Simulation summary

| Formula | Space group | System | Theory | Remark | Result |
|---|---|---|---|---|---|
| Langmuir–Hinshelwood step cyclo[C(CHCH₃)CHCHCHCH](a) + O(a) → cyclo[C(CHCH₂)CHCHCHCH](a) + OH(a) over Ir(211) | - | - | RPBE//rev-vdW-DF2 | not checked against measurements | reaction energy E_rxn, non-interacting separate adsorbates -0.25 eV |
| zinc-blende GaSb | F-43m | Si on Ga's site, charge +1, no free-carrier scattering, 1e20 defects/cm³ | HSE06 (partly with r²SCAN force constants) + T-matrix and Boltzmann transport | the same calculation in r2SCAN missed its lab check on dopants that give free carriers | phonon thermal conductivity at room temperature with the defect's mass mismatch but unchanged force constants 37.3 W/m·K |
| gaseous B(PH3) | - | name: (phosphine)boron | binary-encounter-Bethe (BEB) theory on Hartree-Fock orbitals with an ωB97M-V threshold | not checked against measurements; a ground state's spin is unsure | total electron impact ionisation cross-section at 50 eV 7.52 Å²; total electron impact ionisation cross-section at 70 eV 7.45 Å²; total electron impact ionisation cross-section at 100 eV 6.85 Å²; total electron impact ionisation cross-section at 200 eV 5.01 Å²; total electron impact ionisation cross-section at 500 eV 2.77 Å²; total electron impact ionisation cross-section at 1000 eV 1.63 Å² |
| bare (0001) face of ruthenium | - | inhibitor layer of 1,3-dimethylimidazol-2-ylidene (bound by IMe → C5H7N2* + ½ H2), A = 1.57 nm² per cell | rev-vdW-DF2//r²SCAN+rVV10 | r2SCAN+rVV10 missed its lab check on layers' densities and losses | reaction energy per newly adsorbed molecule as the surface density rises from 0 to 0.6 molecules/nm² -2.42 eV; reaction energy per newly adsorbed molecule as the surface density rises from 0.6 to 1.3 molecules/nm² -2.28 eV; reaction energy per newly adsorbed molecule as the surface density rises from 1.3 to 1.9 molecules/nm² -2.06 eV; reaction energy per newly adsorbed molecule as the surface density rises from 1.9 to 2.5 molecules/nm² -2.06 eV; reaction energy per newly adsorbed molecule as the surface density rises from 2.5 to 3.2 molecules/nm² -1.75 eV; reaction energy per newly adsorbed molecule as the surface density rises from 3.2 to 3.8 molecules/nm² -0.62 eV |
| 4H-CSi | No. 186 | Be incorporated on the C sublattice (Be_C), at a cubic (k) C lattice site, total spin moment 3 μB in the +1 charge state and 2 μB in the 0 charge state | DD-r²SCAN | one charge is never the lowest (negative U); the same atoms are lower as another defect; the spin is unsure | donor level (0/+) above Ev 1.25 eV; donor level (0/+) below Ec 2.25 eV |
| Al2O3 | - | recoiling O atom, corundum structure, bonded to 4 Al, 190-atom cell at 0 K, kicked about 3° off [0001], 49° from pointing at a bonded neighbour, on a line that passes 0.3 Å from the O atom 4.3 Å ahead | r²SCAN molecular dynamics | not checked against measurements | E_stored (relaxed defects, E_PKA = 35.7 eV) 11.46 eV |
| bcc Mo(110)/B/bcc Mo(110) junction with 7.1 B atoms per nm² | - | bottom layer named first, in-plane close-packed directions parallel | PBEsol + Landauer transport | the same calculation in r2SCAN missed its lab check on sharp joins of pure metals; an idealized interface | Sharvin-corrected specific resistance 0.335 fΩ m²; mean electron reflectivity 28.6 %; Landauer conductance per unit area 0.8527 ×10¹⁵ S/m² |
| [Ru(C₆H₄N₃)(H₂O)₅]⁺ dissolved in water | - | octahedral, singlet, ligand bound by 1 ring N; ligand, in any protonation state: benzotriazole | ωB97M-V/SMD//B3LYP-D4 with no outer waters | - | Ru–N(ring) Wiberg bond index 0.54; minimum Ru–water Wiberg bond order 0.22; largest Ru–O(water) Wiberg bond index 0.29 |
| c-In₂O₃ | - | interstitial Fe diffusion, path: the lowest for long-range travel, charge +2 | r2SCAN | not checked against measurements | diffusion energy barrier 0.65 eV |
| amorphous InGaZnO4 (cooled at 3 K/ps) | - | O vacancy holding two H (charge +1; as H2; the missing O was bonded to 1 In, 1 Ga and 1 Zn; nearest metals In at 2.1 Å, Zn at 2.4 Å, Zn at 2.9 Å, Ga at 3.0 Å and Ga at 3.2 Å) | LAK on r²SCAN geometries | not checked against measurements; a learned potential made the glass; it may ionize in a larger cell; this form is never the stable one in HSE06 | square root of the second central moment of the full EPR spectrum due to In, Ga and H hyperfine interactions 678.2 mT; rms width of the whole ESR spectrum from In, Ga and H hyperfine coupling with the dominant nucleus omitted 7.6 mT; normalized participation ratio of the spin density (~170-atom cell) 0.026 |
| Mg-substituted m-phase HfO₂ (P21/c) with a Mg cation fraction of 3.12% and a compensating O-vacancy fraction of 1.56% | - | -1% biaxial strain relative to the polar phase's (111) plane, lowest-energy orientation for this phase, one Hf₃₁MgO₆₃ SQS cell | r2SCAN | not checked against measurements; the monoclinic phase is strongly distorted | energy referenced to the polar Pca21 film 11.1 meV per formula unit |
| amorphous In-Zn oxide (In:Zn = 1:3) | - | O atom (bonded to 3 In and 1 Zn; 3.74 Å from the defect) at an O vacancy holding one H (charge +1; as H on metal; the missing O was bonded to 3 In and 1 Zn; nearest metals Zn at 2.0 Å, In at 2.1 Å, In at 2.2 Å, In at 2.7 Å and Zn at 2.8 Å) | r2SCAN | not checked against measurements; a learned potential made the glass; without the cell's charged background, about 0.2 eV higher per unit of positive charge; with the core hole its sign may differ | O 1s XPS binding energy shift (initial-state approximation) referenced to the mean of all O sites in the defect-free film -0.16 eV; initial-state oxygen 1s core-electron binding energy minus that of the same atom without the defect -0.07 eV |
| Sigma-3 (11 11 7̄)/(1̄ 1̄ 17)[11̄0] asymmetric tilt grain boundary in face-centered cubic Cu | - | - | r2SCAN | - | distance from the center of the largest interstitial hole to the nearest nucleus 1.92 Å |
| gas-phase silylation reaction Al(C₂H₅)₃ + Si₂H₆ → Al(C₂H₅)₂(SiH₃) + SiH₃CH₂CH₃ | - | - | PBE0-D3(BJ)//ωB97X-D3(BJ) | not checked against measurements | activation enthalpy at 298 K relative to the separated reactants on the singlet surface 95.5 kJ mol⁻¹ |
| wurtzite Al₀.₆₇Sc₀.₃₃N(0001) film sandwiched between two Pt(111) electrodes under short-circuit boundary conditions | - | 6 cation planes thick, ordered alloy with zigzag chains of the rarer cation, fcc Pt strained to fit the film, abrupt single-domain model, at the interface that the polarization points toward | r²SCAN+rVV10 | not checked against measurements | areal density of contacts between aluminum in the film and platinum in the electrode 7.2 per nm²; shortest Al(film)–Pt(electrode) distance 2.54 Å; ⟨d⟩ of Al(film)–Pt(electrode) contacts 2.54 Å; areal density of contacts between scandium in the film and platinum in the electrode 14.5 per nm²; shortest Sc(film)–Pt(electrode) distance 2.70 Å; ⟨d⟩ of Sc(film)–Pt(electrode) contacts 3.13 Å |
| rutile TiO₂ supercell (8 formula units) with 1 Sc and 1 Sb substituting for Ti atoms | - | lowest arrangement found, stress-free, space group C2/m, the ideal rutile cell's axes a ≤ b, single domain at 0 K and fixed strain | PBEsol | the same calculation in r2SCAN+rVV10 missed its lab check; undoped rutile TiO2 comes out much too soft | dielectric constant along c between fields of ±1 MV/cm 186; induced polarisation along the c axis at 1 MV/cm 16.41 μC/cm2; ESD at 1 MV/cm along c 7.05 J/cm³ |
| gas-phase dissociative ionization e⁻ + Hf(NMe2)(OMe) → Hf(NMe2)⁺ + OCH3 + 2 e⁻ | - | - | r²SCAN-D4//ωB97X-D3(BJ) | not checked against measurements | thermochemical reaction threshold ΔE(0 K) 10.73 eV |
| SiIOC(CH₃)(CHC(CH₃)(O))(ads) → SiOC(CH₃)(CHC(CH₃)(O))(ads) + I(ads) on CoSi(100) (Co/Si-terminated) | - | - | harmonic transition-state theory on optB88-vdW//rev-vdW-DF2 | the same calculation in rev-vdW-DF2 missed its lab check on barriers; close to its periodic image, so may depend on the cell's size | log10(k1/s⁻¹), forward step, T = 200 °C 5.4; log10(k1/s⁻¹), forward step, T = 300 °C 6.7; log10(k1/s⁻¹), forward step, T = 400 °C 7.6 |
| BN | F-43m | Cu on B's site, in its lowest form at each charge | HSE06 | not checked against measurements | lowest principal value of the force dipole tensor at defect charge q = 0 (positive when it dilates the crystal) 17.8 eV; middle principal value of the elastic dipole tensor Pij at q = 0 (positive = expands the crystal) 18.7 eV; largest principal value of the elastic dipole tensor in charge state 0 (positive for lattice expansion) 29.4 eV |
| orthorhombic Zr-Bi compound ZrBi | No. 63 | r2SCAN-optimized geometry with lattice parameters a < b < c | LAK | - | average carrier speed at the Fermi level 2.95 ×10⁵ m/s |
| reaction Sc(MeCp)* + H* → Sc* + MeCpH* on Al/Sc-terminated Al3Sc(111) | - | MeCpH: 1-methylcyclopentadiene | optB88-vdW//rev-vdW-DF2 | the same calculation in rev-vdW-DF2 missed its lab check; only an estimate, as no saddle converged | ETS − EIS, with the reactants adsorbed separately as the initial state 2.67 eV |
| amorphous TiO2 with 4.1 OH per nm² | - | reaction O-[C5H13O2Si]* + MoO2Cl2 → O-MoOCl2(O[C5H13O2Si])* at a full inhibitor layer of trimethoxy(propyl)silane (bound by Si(nPr)(OMe)3 + H* → SiC5H13O2* + CH4O; 2.0 per nm²), less one molecule per cell,, 1.46 nm² cell, gas at 10 Pa | transition-state theory on r²SCAN+rVV10 | not checked against measurements; from a constrained structure, not a true saddle; one patch of a glass that a learned potential made; other bonds change too; the product can fall back, so it assumes a further step that takes 1 s; with estimated vibrations | log10 of the site-normalised net rate (s⁻¹) at 250 °C, parallel reactions not considered -6.7; log10 of the site-normalised net rate (s⁻¹) at 400 °C, parallel reactions not considered -8.2; log10 of the site-normalised net rate (s⁻¹) at 550 °C, parallel reactions not considered -9.2 |
| gas-phase ion-pair formation e⁻ + PhOMe → OPh⁻ + CH3⁺ + e⁻ | - | parent molecule: anisole | ωB97M-V//ωB97X-D3(BJ) | not checked against measurements | thermochemical reaction threshold ΔE(0 K) 10.27 eV |
| diamond cubic Si | - | substitutional W atom (W_Si), N↑ − N↓ equivalent to 2 μB at q = 0 and 1 μB at q = -1 | DD-r²SCAN | such values missed their lab check | FWHM at 0 K of the luminescence from hole capture by a centre of charge -1 0.10 eV |
| perovskite BaZrO₃ with 4 Ba replaced by Ca in a supercell of 8 formula units | - | one quasi-random cell, stress-free, space group Pm, pseudocubic axes a ≤ b ≤ c, single domain at 0 K and fixed strain | PBEsol | the same calculation in r2SCAN+rVV10 missed its lab check; the perovskite cell's tilts and polarity may come from its cation order; the cell is polar, so this may be a frozen ferroelectric's response | mean zero-frequency dielectric permittivity ε(0) 45.3; total (electronic + ionic) dielectric constant along a 42.6; static dielectric tensor component εbb 54.3; εc(0) 39.0 |
| fluorinated (1̄11) facet of m-ZrO₂ carrying 18.0 F per square nanometre | - | ligand transfer F* + Sn(acac)2 → acac* + SnF(acac), which hands acac to a top Zr atom (originally bonded to 5 F and 3 O), surface area of 1.33 nm² per cell | RPBE//r²SCAN+rVV10 | r2SCAN+rVV10 missed its lab check on barriers; a lower path may exist; the saddle covers only part of the step; the starting site has a lower form; the surface is metastable, as it has a lower form | intrinsic activation energy (relative to the adsorbed reactant) 0.31 eV; transition-state energy relative to the separated reactants 1.09 eV; reverse barrier height referenced to the adsorbed products 1.89 eV; max_(i<j) (Ej − Ei) along the reaction path, including desorption 1.09 eV |
| the gas-phase dissociative ionization e⁻ + As(NH2)2 → As(NH2) + NH2⁺ + 2 e⁻ | - | - | CCSD(T)//ωB97X-D3(BJ) | not checked against measurements; a ground state's spin is unsure | thermochemical reaction threshold ΔE(0 K) 13.92 eV |
| Al-terminated C2/m CuAl(001) under a thin melt-quenched SiO2 layer | - | layer of 39 atoms per nm², mean of 2 samples, cut with its top layer 0.22 Å above the next (Al) layer, termination variant 1, 146 Å² surface cell, cell with β = 125° | r2SCAN | a learned potential made the layer; the bare face reconstructs in this cell | mean Al-O bond length at the interface with the substrate, added-atom bonds only 1.82 Å; mean Al-Si bond length at the interface with the substrate, added-atom bonds only 2.58 Å |
| a-In–Ga–Zn–O with cation ratio In:Ga:Zn = 10:1:1 | - | O atom (of a hydroxyl; neighbours In at 2.24 Å (which has 6 O), In at 2.28 Å (6 O), In at 2.36 Å (6 O); H at 0.974 Å; 0.97 Å from the defect) at interstitial H (charge +1; as a hydroxyl; nearest metals In at 2.5 Å, In at 2.6 Å, In at 2.7 Å, In at 2.9 Å and In at 3.1 Å), 1 eV broadening, energies calibrated against the measured ZnO peak | r²SCAN with half a core hole | not checked against measurements; a learned potential made the glass; includes a lasting rearrangement of the glass | O K-edge peak absorption cross section (single peak) 1.25 Mb |
| coherent epitaxial Ta film on Re(0001) | - | 2 ML film | r²SCAN+rVV10 | - | work function 5.40 eV; minimum first-layer–substrate Re distance 2.78 Å; first-layer Bader charge per atom 0.32 e; magnitude of the Hirshfeld spin population N↑ − N↓ per atom in the top layer 0.00 μB; top-layer d-band center, εd − EF 1.08 eV |
| a-In–Ga–Zn–O with cation ratio In:Ga:Zn = 4:2:3 | - | O atom (bonded to 3 In at 2.03 to 2.08 Å), defect-free quenched configuration #1 | r²SCAN with semicore states | such values missed their lab check; a learned potential made the glass | ¹⁷O quadrupole coupling constant (C_Q) 4.36 MHz |
| gaseous B(NCO)3⁻ | - | doublet, anion of: tris(isocyanato)borane | ωB97X-D3(BJ) | - | charge on the B atom from Hirshfeld population analysis (HPA) 0.14 e; Hirshfeld charge on each isocyanato ligand -0.38 e; B Hirshfeld spin population 0.49; Hirshfeld spin population on each isocyanato ligand 0.17 |